First-principles data

Calculations on ordered Hf$_{0.5}$Ti$_{0.5}$Ag (#99) with GGA-PBEsol yield a lowest optical-branch frequency at the BZ center (negative for an imaginary mode) of 122.1 cm^-1.
With GGA-PBEsol, we obtain for AsNiTi$_2$ (#11) a lowest optical-branch frequency at the BZ center (negative for an imaginary mode) of 113.6 cm^-1.
With MACE-MPA-0 (machine-learned potential), we obtain for FeLa (#166) a lowest optical-branch frequency at the BZ center (negative for an imaginary mode) of 39.53 cm^-1.
Calculations on NbFe3Ga2 (P-3m1) with r²SCAN (remark: doubtful) yield a lowest optical-branch frequency at the BZ center (negative for an imaginary mode) of 32.44 cm^-1.